Computed values

With r2SCAN, we obtain for hexagonal SrY2Zn6 in P6/mmm a mean atomic volume of 21 Å³ per atom.
Calculations on monoclinic AgB2AsO6 in C2/c with r²SCAN+rVV10 yield an As 4p PDOS per atom integrated over occupied states of 1.3, an occupied As 4p band centre relative to the VBM of -6.00 eV, an O 2p PDOS per atom integrated over occupied states of 4.9 and an occupied O 2p band centre relative to the VBM of -4.19 eV.